stannite Cu2MgSnS4 / an optimally tuned hybrid with spin-orbit coupling / calculated bandgap 1.62 eV [expt.: band gap 1.6 eV]